Calculated properties

r2SCAN predicts that an O vacancy near the monoclinic-HfO₂(001)/amorphous-SiO₂ interface (3.5 Å into the monoclinic HfO2 from interface 2, at a site bonded to 3 Hf, Fermi level at the VBM of monoclinic HfO2, against O2 molecules) (remark: one site in one model; a nearby site is lower; a lower state of another sort isn't counted; not checked against measurements) has a defect formation energy in charge state +1 of 3.42 eV. optB88-vdW//r²SCAN+rVV10 predicts that the reaction Si-H* + SiH3Cl → Si-SiH3* + HCl on Si(110) covered by a monolayer of hydrogen (one atom bound to each uppermost Si) (cell footprint 1.25 nm²) (remark: not checked against measurements) has a reaction energy from the separated reactants to the adsorbed products of 0.48 eV, a reaction energy between isolated reactants and isolated products of 0.67 eV and a gaseous product desorption energy of 0.19 eV. optB88-vdW//rev-vdW-DF2 predicts that the surface reaction Al(N(CH₃)₂)Cl₂(ads) → Al(N(CH₃)₂)Cl(ads) + Cl(ads) on CoAl(110) with Al/Co termination (remark: the same calculation in rev-vdW-DF2 missed its lab check) has an ETS − EIS, with the adsorbed reactant as initial state of 0.06 eV and an apparent activation energy relative to the gas-phase reactant of -2.28 eV. PBEsol on r²SCAN geometries gives a single Al interstitial in densified amorphous SiO₂ (+2 charge state, Fermi level at the middle of the gap, averaged over supercells using the most stable site in each) (remark: not checked against measurements; the glass is a bond-switching model) a solution energy relative to bulk Al of 2.35 eV and a solution energy relative to a free Al atom of -1.46 eV. LAK on r²SCAN geometries gives an In atom (bonded to 5 O at 2.05 to 2.25 Å) in amorphous In-Ga-Zn oxide (In:Ga:Zn = 2:2:1) (defect-free, quenched sample 1) (remark: such values missed their lab check, which had only other elements; a learned potential made the glass) a ¹¹⁵In NMR quadrupolar coupling parameter C_Q of -218 MHz. rev-vdW-DF2 gives atomic fluorine on the bare Rh(111) surface (surface coverage 1.01 /nm²) a d_min(F_ads-Rh_surf) of 2.23 Å. HISS gives a peroxide defect formed by hole self-trapping (charge state +2) in a-InGaZnO₄ (cooling rate 3 K/ps) (at most a few Å from an O site at E_VBM, starting coordination 1 × Ga (r = 1.82 Å) + 3 × Zn (r = 1.98, 2.02, 2.11 Å)) (remark: a learned potential made the glass; not checked against measurements, and a related check on crystals missed; one site in one model) a transition level (2+/0) below Ec of 2.15 eV and a transition level (2+/0) above Ev of 1.34 eV. r²SCAN-D4//ωB97X-D3(BJ) gives gaseous MoHF5 (name: pentafluorohydridomolybdenum) (remark: not checked against measurements) a vertical ionisation energy (VIE) of 12.33 eV, an AIE (cation rearranges) of 8.29 eV, an E(neutral) − E(anion) with both at the neutral equilibrium geometry of 2.50 eV, an adiabatic electron affinity Eea of 3.33 eV and a vertical photodetachment energy of the anion of 3.84 eV. r²SCAN+rVV10//PBE0-D3(BJ) gives the gas-phase reaction CH2CHCHCHCCH → CH2CHCCCCH + H2 (remark: not checked against measurements) a molar reaction enthalpy at 298 K of 172.3 kJ mol⁻¹. r2SCAN predicts that an added O atom (bonded to 3 Hf at 2.10 to 2.20 Å and 1 Ti at 2.16 Å; 2.1 Å into the monoclinic HfO2(010) from the electrode's outer plane) at interstitial O (2.1 Å into the monoclinic HfO2(010) from the electrode's outer plane) in a stack of monoclinic HfO₂(010) sandwiched between TiN(001) electrodes (remark: one small model of the interface; the stack has a lower, rebuilt form; includes a wider rearrangement of the stack; atoms move off their sites) has a net atomic charge of O from Bader analysis of the ground state of -1.37 e and an occupancy gain of the atom carrying the core hole (states within about ±1 eV of EF) of 0.00. LDA predicts that a pair of identically oriented InSe monolayers stacked as AbbA BccB (biaxially strained by +2%, stacking written from the bottom layer up, anion sites capitalized) (remark: not checked against measurements) has a calculated energy gap of 0.74 eV. r²SCAN+rVV10 predicts that an O atom (bonded to C and Si; one of 4 alike) of gaseous tetramethoxysilane (Si(OMe)4) (isolated, in vacuum) has an O–C bond length of 1.42 Å and an O–Si bond length of 1.62 Å. PBE0-D3(BJ)//ωB97X-D3(BJ) gives the gas-phase dissociative ionization e⁻ + RhMeCl2 → RhMeCl⁺ + Cl + 2 e⁻ (remark: not checked against measurements; a ground state's spin is unsure) a thermodynamic threshold energy at 0 K of 11.66 eV. HSE06-D3(BJ)//r²SCAN+rVV10 predicts that the reaction Pb (adatom) + Si (top layer) → Pb (top layer) + Si (adatom) (incorporation of an adatom) on clean Si(001)-2×1, strained by +1.5% in its plane (2.44 nm² cell) (remark: not checked against measurements) has an incorporation energy E_inc, negative for favourable incorporation of 0.29 eV. r2SCAN predicts that the 12 non-hydroxyl O atoms (those within 4 Å of the defect) at interstitial H (charge +1; as a hydroxyl; nearest metals Ga at 2.4 Å, Ga at 2.5 Å, In at 2.5 Å, Ga at 2.8 Å and Ga at 2.9 Å) in indium gallium oxide (amorphous, 1 In per 5 Ga) (remark: not checked against measurements; a learned potential made the glass; without the cell's charged background, about 0.2 eV higher per unit of positive charge) has a mean initial-state chemical shift in O 1s binding energy with respect to the same sites in the defect-free host of 0.22 eV. transition-state theory on rev-vdW-DF2//r²SCAN+rVV10 gives H2 adsorbed on bare copper(111) (surface cell area 0.88 nm², p = 10 Pa) (remark: this method missed its lab check on desorption) a lg θeq for molecular adsorption at 250 °C, with no reactions considered of -6.7.